Simulation summary

crystal & space group & system & theory & result \\
\hline
Cr-Pt-Ni compound CrPtNi3 & C2/m, monoclinic & - & r2SCAN meta-GGA & density of electronic states g(E) within roughly 0.2 eV on either side of the Fermi level 1.445 states/eV per atom \\
Pt-Cu compound Pt3Cu4 & I4/mmm, tetragonal & (100) slab, film thickness 4.1 Å & r2SCAN+SOC & WF 4.9 eV \\
chalcopyrite CuInS2 & I-42d, tetragonal & copper-site lithium, site fraction 1/8 & DFT (PBEsol) & substitution energy -1.7 eV \\
Hf-Ni compound HfNi8 & I4/mmm, tetragonal & (110) slab, film thickness 10.7 Å & HSE06 hybrid DFT & computed Eg 0.0 eV \\